Simulation summary

Formula & System & Method & Remark & 0 K thermochemical threshold energy [eV] \\
\hline
gas-phase ion-pair formation e⁻ + Sn(OH)(Me-amd) → Sn(OH)⁺ + Me-amd⁻ + e⁻ & Me-amd: N,N'-dimethylacetamidinato & B2GP-PLYP-D3(BJ)//ωB97X-D3(BJ) & not checked against measurements & 8.55 \\
gas-phase dissociative electron attachment e⁻ + HfCl3(OPh) → HfCl3⁻ + OPh & - & r²SCAN-D4//ωB97X-D3(BJ) & not checked against measurements & 3.34 \\
gas-phase negative ion formation via e⁻ + OCH2CF3 → CF3CHO⁻ + H & parent molecule: 2,2,2-trifluoroethoxyl radical & CCSD(T)//ωB97X-D3(BJ) & not checked against measurements & 0.59 \\
CH2ICF2⁺ formation from gas-phase CF3CH2I (e⁻ + CF3CH2I → CH2ICF2⁺ + F + 2e⁻) & parent molecule: 1,1,1-trifluoro-2-iodoethane & CCSD(T)//ωB97X-D3(BJ) & - & 12.97 \\